DFT-PBEsol run on Si4C3Ge (space group I-42m) finished: atomic volume = 12.5 Å³/atom
DFT-HSE06 run on GeSi₅ (space group I-4m2, #119), -1% uniaxial strain along [110] finished: calculated E_gap = 1.00 eV
DFT-r2SCAN run on Cs₄ClBr₃ (space group Pm-3m, #221) finished: lowest Γ-point phonon frequency excluding acoustic modes (imaginary reported as negative) = 23.59 1/cm, mean electronic dielectric constant ε_∞ = 2.411, long-wavelength refractive index n_∞ averaged over polarisation directions = 1.553, Δn (n_e − n_o) = 0.000
PET-OMat-S (machine-learned potential) run on Ca₂SrO₃ (space group P-3m1, #164) finished: lowest Γ-point phonon frequency excluding acoustic modes (imaginary reported as negative) = 112.8 1/cm, mean phonon thermal conductivity κ_ph at a temperature of 300 K = 6.905 W/mK, phonon thermal conductivity perpendicular to the c-axis at 300 K = 7.161 W/mK, lattice thermal conductivity κ_L along c at 300 K = 6.394 W/mK, average κ_L at 300 K (isotopically pure) = 6.951 W/mK